Computed values

We ran r2SCAN+rVV10 on Al2SeS2 [I41md] and found that its conduction-band effective mass is 0.39 mₑ.
When Sr2ScAg3Sb4 [P-4m2] is calculated with r2SCAN+rVV10, the mean imaginary part of the interband dielectric function from 800 to 2500 nm is 6.0.
When TlSrI3 [Cmcm] is calculated with r2SCAN+rVV10, the average net Bader charge per Tl atom is 0.64 e, the average net Bader charge per Sr atom is 1.54 e and the average net Bader charge per I atom is -0.73 e.
We ran r2SCAN on Ba2PdZn3Sn4 [P-4m2] and found that its nearest-neighbour Zn–Sn distance is 2.72 angstrom, its nearest-neighbour Pd–Sn distance is 2.73 angstrom and its nearest-neighbour Ba–Pd distance is 3.61 angstrom.